Calculated properties

La3Y3ScSe8 (R-3m), neutral Y vacancy, 30-atom cell, from the pure elements by r2SCAN+SOC (remark: doubtful: it includes the strain energy of another functional's geometry) -> formation energy E_f 1.87 eV
Y8ZnTe4Se3 (R-3m), neutral Te-on-Y antisite (next to 3 Se and 3 Te), 32-atom cell, from the pure elements by r2SCAN meta-GGA -> formation energy E_f 2.18 eV
GeSi6Sn5 (Cm), Si_{Sn}^× (site 4 of 5), 36-atom simulation cell, with respect to the elemental phases by rev-vdW-DF2 -> formation energy E_f -0.15 eV
ReTe2, V_{Te}^× (site 3 of 4) in a sheet, Te-rich case, periodic cell with 36 atoms by PET-OMat-S (machine-learned potential) -> formation energy E_f 2.13 eV
AgCa2O6Te (P1), Te_{Ca}^× (site 1 of 2), 30-atom simulation cell, with respect to the elemental phases by r2SCAN meta-GGA (remark: doubtful: it includes the strain energy of another functional's geometry) -> formation energy E_f 4.65 eV
Ga2SnSr5 (Fmmm), V_{Sr}^× (8-fold site), 32-atom simulation cell, with respect to the elemental phases by PET-OMat-S (machine-learned potential) -> formation energy E_f 1.44 eV
Ir7Ta (Fm-3m), C_{i}^×, Ta-rich case, periodic cell with 32 atoms by r2SCAN+SOC (remark: doubtful: it includes the strain energy of another functional's geometry) -> formation energy E_f 2.16 eV
Mo3Ni2N (P4132), neutral Mo vacancy, 24-atom cell, from the pure elements by SevenNet-0 (machine-learned potential) -> formation energy E_f 1.87 eV
ZnGa3Al12 (P4/mmm), neutral Al-on-Ga antisite (site 1 of 2), 32-atom cell, from the pure elements by DFT (PBEsol) -> formation energy E_f -0.08 eV
Cu2Ge2Ni3 (R-3m), C_{i}^×, 28-atom simulation cell, with respect to the elemental phases by HSE06 hybrid DFT (remark: doubtful: it includes the strain energy of another functional's geometry) -> formation energy E_f 3.46 eV
In3Ga4P7 (R3m), neutral P-on-Ga antisite (site 1 of 4), 42-atom cell, from the pure elements by DFT (PBEsol) -> formation energy E_f 2.52 eV
AlCCrHf (P-6m2), Al_{i}^×, 32-atom simulation cell, with respect to the elemental phases by mBEEF (remark: doubtful: it includes the strain energy of another functional's geometry) -> formation energy E_f 1.03 eV